Computed values

## MoGeO4 in I-4m2, tetragonal, at 6 GPa
SevenNet-0+D3(BJ) (machine-learned potential) results
remark: without LO-TO splitting
highest zone-center phonon frequency: 649 cm-1